Simulation summary

Within r2SCAN, K₂LiGaAs₂(110) in Cmce (4.8 Å thick layer) is found to have a surface energy of 0.4 J/m².